First-principles data

crystal  space group  functional  effective mass of electrons [m_0]
cadmium metavanadate  Amm2  GGA-PBEsol  1.45